First-principles data

Within DFT-PBEsol, the (110) surface of TiCo2Al3 [P4/mmm] (7.9 Å film) is found to have a total magnetic moment per atom of 0.14 Bohr magnetons per atom.
MnSbO₄ [P2/c] was studied in DFT-r2SCAN, where its total magnetic moment per atom equals 0.67 Bohr magnetons per atom.
Within DFT (LDA), CoSi [R-3m] is found to have a total magnetic moment per atom of 0.15 Bohr magnetons per atom.
Within DFT (LDA), a (100) slab of MnGaGe [I4/mmm] (7.8 Å slab) is found to have a total magnetic moment per atom of 1.04 Bohr magnetons per atom.
A (112̄0) slab of CuFeSb (thickness of about 8 Å, with substitution of the outermost Cu by Ag) was studied in DFT-r2SCAN, where its total magnetic moment per atom equals 0.95 Bohr magnetons per atom.
The (010) surface of Mn3Ga2Al [Cmmm] (11.4 Å film) was studied in DFT-HSE06, where its total magnetic moment per atom equals 1.86 Bohr magnetons per atom.
The (10-10) surface of CrPdP [P-62m] (5.5 Å film) was studied in DFT-r2SCAN, where its total magnetic moment per atom equals 1.16 Bohr magnetons per atom.
A (112̄0) slab of NiF₃ [R3̄] (9.6 Å slab) was studied in DFT-HSE06, where its total magnetic moment per atom equals 0.25 Bohr magnetons per atom.
Within DFT-r2SCAN, the (100) surface of Fe2ZrSi2 [I4/mmm] (3.8 Å film) is found to have a total magnetic moment per atom of 0.72 Bohr magnetons per atom.
Co₂B [I4/mcm] was studied in DFT-PBEsol, where its total magnetic moment per atom equals 0.60 Bohr magnetons per atom. Measurements on Co2B (I4/mcm) find a saturation moment per atom of 0.507 μB (Al2Cu type, bulk magnetic measurements).
Within DFT-PBEsol, a (112̄0) slab of UAuSn [P6₃/mmc] (10.0 Å slab) is found to have a total magnetic moment per atom of 0.99 Bohr magnetons per atom.
Within DFT-PBEsol, a (100) slab of V₃C [Pmmn] (8.3 Å slab) is found to have a total magnetic moment per atom of 0.21 Bohr magnetons per atom.